Calculated properties

Task: estimate the r2SCAN+U+rVV10 result for V3Br7Cl (P3m1).
Answer: plasma frequency 0.89 eV, RMS Fermi velocity 1.08 ×10⁵ m/s, ρ_0λ product 75.5 ×10⁻¹⁶ Ω m², ω_p,min 0.07 eV, ħω_p (max) 1.08 eV and ρ × λ (best axis) 50.7 ×10⁻¹⁶ Ω m²

Q: What does r²SCAN give for CaCu8In3 intermetallic (R3m, #160)?
A: The plasma frequency is 4.72 eV, the RMS Fermi velocity is 5.10 ×10⁵ m/s, the ρ_0λ product is 13.0 ×10⁻¹⁶ Ω m², the ω_p,min is 4.66 eV, the ħω_p (max) is 4.75 eV and the ρ × λ (best axis) is 12.6 ×10⁻¹⁶ Ω m².

Task: estimate the r²SCAN result for MgAg2Ga6 intermetallic (P6/mmm, #191).
Answer: plasma frequency 8.82 eV, RMS Fermi velocity 12.5 ×10⁵ m/s, ρ_0λ product 8.37 ×10⁻¹⁶ Ω m², ω_p,min 8.65 eV, ħω_p (max) 9.14 eV and ρ × λ (best axis) 7.53 ×10⁻¹⁶ Ω m²

Q: What does r²SCAN give for ordered Ba0.8Sr0.2Ag (P4/mmm, #123)?
A: The plasma frequency is 4.07 eV, the RMS Fermi velocity is 4.81 ×10⁵ m/s, the ρ_0λ product is 15.6 ×10⁻¹⁶ Ω m², the ω_p,min is 4.02 eV, the ħω_p (max) is 4.09 eV and the ρ × λ (best axis) is 14.6 ×10⁻¹⁶ Ω m².